crystal  theory  C$_{45}$ [GPa]  C$_{46}$ [GPa]  C$_{56}$ [GPa]
Magnéli phase Ti$_7$O$_{13}$  r2SCAN+U  -12.2  -8.5  -10.7